DFT results

a-SiO₂ surface at a coverage of 4.1 OH/nm², band of the O-H stretch of weakly hydrogen-bonded OH bonded to Hf and Si (one mode per cell) at the reacting site before the step O-H* + (O)2HfCl2* → (O)3HfCl* + HCl (earlier: HfCl4 binds at O-H and loses Cl as HCl, then the grafted group loses Cl as HCl to another O-H), 1.5 nm² cell
functional: r2SCAN+rVV10
remark: not checked against measurements; one small patch, and a learned potential made the glass
IR intensity per cell with the field normal to the surface: 55 km/mol